According to LAK on r²SCAN geometries, an In atom (bonded to 5 O; 3.56 Å from the defect) at an O vacancy holding one H (charge -1; as H on metal; the missing O was bonded to 2 In and 1 Zn; nearest metals In at 1.6 Å, In at 1.8 Å, Zn at 2.2 Å, Zn at 2.6 Å and In at 3.4 Å) in amorphous InGaZnO4 of low density (5.24 g/cm³) (remark: such values missed their lab check, which had only other elements; a learned potential made the glass; metals trap two of the electrons, and in HSE06 such forms are almost never as stable as charge +1) has a C_Q (e²qQ/h) of ¹¹⁵In of -394 MHz.